Calculated properties

BaAuInO4 (Pnna) / r²SCAN / volumetric mass density: 7.62 g/cc / E_compound − E_competing phases: 43 meV/atom / E_coh: 4.40 eV atom⁻¹
LiLa4AlTiO10 (Cmc21, orthorhombic), (1 5 0) face / r²SCAN / surface formation energy: 1.11 J/m²
Rh4SbTe3 (P63/mmc, hexagonal) / r²SCAN / net magnetic moment μ: 0.00 μB/atom
SnIr2O6 (Pmma, orthorhombic) / r2SCAN+rVV10 / ΔEf: -1.29 eV atom⁻¹